compound	system	theory	average anion displacement relative to the cations [angstrom]	path-averaged dynamical charge of the anion [e]
wurtzite Al0.75Sc0.25N with Ca on 4.17% of the cation sites and Si on 4.17% of the cation sites	stress-free, one quasi-random Al32Sc12Si2Ca2N48 cell, uniform polarization reversal through the layered hexagonal structure	r2SCAN+rVV10	1.084	-3.02